Computed values

| Formula | Space group | System | Theory | WF [eV] |
|---|---|---|---|---|
| Hf3SeTe7Zr | Cm | 2D slab, 2 ML | rVV10 | 4.9 |